formula; symmetry; system; method; remark; result
Ga2SiO5; Cmcm; Ni substituting for Ga, 25% Ni; evGW0@r²SCAN; doubtful; theoretical maximum bandgap in the neighbourhood of the Fermi energy 2.111 eV
intermetallic MoCo2; P63/mmc, no. 194; -; r2SCAN meta-GGA; -; bulk modulus K 294 GPa
NaLi2MoO3F3; R3; -; DFT-LDA; -; "transverse elastic wave velocity in the polycrystal 3.093 km s⁻¹; Debye characteristic temperature from elastic data 466.5 K"
Fe5Pt3Pd2; P4/mmm; -; EAM (force field); -; bulk modulus K 194 GPa